Simulation summary

## RhCu5 intermetallic (No. 155), (10-10) surface plane, 5.1 Å thick film
r2SCAN results
surface energy σ: 1.94 J m⁻²

## CoNi4Al5 intermetallic (No. 12)
r2SCAN results
atomic volume: 11.7 Å³ per atom

## Y3AuAl3Si2 (P-62m), (10-10) surface, 12.0 Å film
mBEEF results
N(E) within ~0.2 eV of EF: 0.394 states/eV per atom

## strontium oxide SrO, (10-11) surface slab, t ≈ 15 Å, outermost O atoms replaced with S
HSE06 results
valence band maximum below the vacuum level: 7.10 eV

## FeCo6Pd intermetallic (No. 156), (11-20) surface plane, 3.8 Å thick film
HSE06 results
max. atomic spin moment ms: 3.262 Bohr magnetons

## Ge7Si3C4 (Cm), neutral Ge vacancy (site 3 of 7), 42-atom cell, from the pure elements
r²SCAN+D3(BJ) results
defect formation energy: 2.40 eV

## Co2CuAl3 intermetallic (No. 123), (101) surface plane, 5.4 Å thick film
PBEsol+SOC results
workfunction: 4.26 eV

## TiRu3Al2 intermetallic (No. 123), (101) surface plane, 11.4 Å thick film
HISS results
theoretical energy gap: 0.00 eV

## CaPt2Au4 (I4/mmm)
PBEsol results
atomic volume: 18.1 Å³ per atom

## C54 TiSi2 (Fddd), (110) surface, 4.1 Å film
LDA results
remark: doubtful: it includes the strain energy of another functional's geometry
surface energy σ: 2.30 J m⁻²

## magnesium zinc oxide Mg4Zn3O7 (No. 146), neutral O vacancy defect (site 1 of 3), 28-site supercell
PBEsol results
theoretical largest spacing between adjacent energy levels near the Fermi level: 2.366 eV
theoretical occupied-unoccupied gap: 2.366 eV

## V6RhCo intermetallic (No. 200), Ir atom occupying a Co lattice site, 1/4 substitution
r2SCAN results
N(E) within ~0.4 eV of EF: 0.897 states/eV per atom